| Crystal | Symmetry | Theory | D(E$_F$) [per eV per atom] |
|---|---|---|---|
| Fe$_6$CoGe | R$\bar{3}$m | r²SCAN | 0.54 |
| La$_2$Pd$_2$Zn | P4/mbm | r²SCAN | 0.57 |
| Ca$_3$MgNi$_{14}$ | R3m | r²SCAN | 0.71 |
| MgPt9Zn2 | P4/mmm | r²SCAN | 0.90 |
| Hf$_2$FePdCu$_2$Al$_2$ | P$\bar{4}$m2 | r²SCAN | 0.49 |
| ScZr$_2$TaO | P4/mmm | r²SCAN | 0.59 |
| Nb2Se | P4/nmm | r2SCAN+rVV10 | 0.61 |
| ordered Mg$_{1.5}$Zn$_{2.5}$Ag | P$\bar{1}$ | r²SCAN | 0.23 |
| Ni4Ge3Si | P21/m | r²SCAN | 0.27 |
| Ni$_3$GaGe$_3$ | R$\bar{3}$ | r²SCAN | 0.24 |
| Hf7As2P2 | Imm2 | r²SCAN | 0.52 |
| Sr$_2$Rh$_5$Ge$_4$ | Fmmm | r²SCAN | 0.50 |
| Nb$_2$Pd$_5$Pt$_5$ | C2/m | r²SCAN | 0.49 |
| Ba$_2$AgO$_2$F$_2$ | I4/mmm | r²SCAN | 0.085 |
| Sc$_4$Ru$_2$CuAl | R$\bar{3}$m | r²SCAN | 0.51 |
| V8Mo | I4/mmm | r²SCAN | 1.32 |